crystal, case, method, remark, result
bare TiN(100), "S atom (bonded to H and C, and to Ti of the surface) of intact adsorbed HexSH, coverage 0.86 per nm²", PBEsol ΔSCF on r²SCAN+rVV10 geometries, "its lab check passed, but had no case like this", sulfur 2p3/2 electron binding energy below the Fermi level after calibration against a single experimental peak 164.31 eV
bare (110)-oriented tungsten surface, "S atom (bonded to H and C, and to 2 W of the surface) of intact adsorbed HexSH, surface coverage 0.88 nm⁻²", PBEsol ΔSCF on r²SCAN+rVV10 geometries, "its lab check passed, but had no case like this; at best metastable, as a reacted form is lower", sulfur 2p3/2 electron binding energy below the Fermi level after calibration against a single experimental peak 164.08 eV
"Ge(100)-(2×1), with one SH and one H on each dimer, and every SH on the same side of the row", surface S atom (bonded to H and Ge; 0.1 Å below the surface's top heavy atom; one of 4 alike), r²SCAN ΔSCF on r²SCAN+rVV10 geometries, "its lab check passed, but had no case like this", "S 2p3/2 binding energy (referenced to the vacuum level, calibrated to one measured line) 167.14 eV"
bare (0001)-oriented ruthenium surface, "S atom (bonded to 3 Ru of the surface) of reacted COS (split into CO (on Ru) and S (on Ru)), surface coverage 0.99 nm⁻²", RPBE ΔSCF on r²SCAN+rVV10 geometries, "its lab check passed, but had no case like this; other products may be lower", sulfur 2p3/2 electron binding energy below the Fermi level after calibration against a single experimental peak 161.59 eV
bare (111)-oriented rhodium surface, "S atom (in C4H4S; bonded to C, and to 2 Rh of the surface) of reacted thiophene (rearranged), surface coverage 1.01 nm⁻²", PBEsol ΔSCF on r²SCAN+rVV10 geometries, "its lab check passed, but had no case like this; other products may be lower", sulfur 2p3/2 electron binding energy below the Fermi level after calibration against a single experimental peak 162.51 eV
"Cl/Si(100)-(2×1) (1 ML, one Cl per dimer atom)", "S atom (in O2S; bonded to 2 O, and to Si of the surface) of reacted SO2 (inserted into a surface Si-Si bond), surface coverage 0.85 nm⁻²", r²SCAN ΔSCF on r²SCAN+rVV10 geometries, "its lab check passed, but had no case like this; other products may be lower; less sure, as electrons probably drifted into a level that the hole pulls down", "S 2p3/2 core-level binding energy (CLBE, from the surface's pre-adsorption vacuum level, aligned to one measured peak) 170.93 eV"
"p(2×1)-O/Mo(110) (0.5 ML, threefold hollow)", "S atom (in SH; bonded to H, and to 3 Mo of the surface) of reacted H2S (split into SH (on Mo) and H (on Mo)), surface coverage 0.89 nm⁻²", PBEsol ΔSCF on r²SCAN+rVV10 geometries, other products may be lower, sulfur 2p3/2 electron binding energy below the Fermi level after calibration against a single experimental peak 162.22 eV
"zinc-blende ZnS(110), with one H2S for each top Zn, a third of them split into SH and H", "surface S atom (bonded to H and Zn, and to Hf of the adsorbate; 0.3 Å below the adsorbate-free surface's top heavy atom; one of 2 alike) beside the adsorbed product of the step S-H* + HfCl4 → S-HfCl3* + HCl, surface coverage 0.82 nm⁻²", PBEsol ΔSCF on r²SCAN+rVV10 geometries, "its lab check passed, but had no case like this; the surface is metastable, as it has a lower form; the product may have lower forms", "S 2p3/2 core-level binding energy (CLBE, from the surface's pre-adsorption vacuum level, aligned to one measured peak) 167.17 eV; sulfur 2p3/2 core-electron binding energy shift (ΔCEBE) from the same level in the substrate 0.70 eV"
bare RuAl(110), "S atom (bonded to H and C, and to 2 Ru of the surface) of intact adsorbed MeSH, coverage 1.00 per nm²", PBEsol ΔSCF on r²SCAN+rVV10 geometries, "its lab check passed, but had no case like this; at best metastable, as a reacted form is lower", sulfur 2p3/2 electron binding energy below the Fermi level after calibration against a single experimental peak 164.20 eV
"hydroxylated monoclinic HfO2(-111), with 2.3 terminal OH and 2.3 bridging OH per nm²", "S atom (in C2H5S; bonded to C, and to 2 Hf of the surface) of the adsorbed product of the step OH* + EtSH → SEt* + H2O, coverage 0.76 per nm²", PBEsol ΔSCF on r²SCAN+rVV10 geometries, "its lab check passed, but had no case like this; the product may have lower forms", "S 2p3/2 core-level binding energy (CLBE, from the surface's pre-adsorption vacuum level, aligned to one measured peak) 166.67 eV"
bare (0001) surface of α-Al2O3, "S atom (bonded to 2 H, and to Al of the surface; donating an H bond to O) of intact adsorbed H2S, surface coverage 0.73 nm⁻²", PBEsol ΔSCF on r²SCAN+rVV10 geometries, "its lab check passed, but had no case like this; at best metastable, as a reacted form is lower", "S 2p3/2 core-level binding energy (CLBE, from the surface's pre-adsorption vacuum level, aligned to one measured peak) 169.91 eV"
hydroxylated (0001) slab of wurtzite ZnO (bridging OH: 5.6 nm⁻²), "S atom (in C2H5S; bonded to C, and to 2 Zn of the surface) of the adsorbed product of the step OH* + EtSH → SEt* + H2O, surface coverage 0.92 nm⁻²", r²SCAN ΔSCF on r²SCAN+rVV10 geometries, "its lab check passed, but had no case like this; the slab has an unscreened polarization field; the slab's own field lowers the top's lines by roughly 0.2 eV against the substrate's; the product may have lower forms", "S 2p3/2 core-level binding energy (CLBE, from the surface's pre-adsorption vacuum level, aligned to one measured peak) 165.40 eV"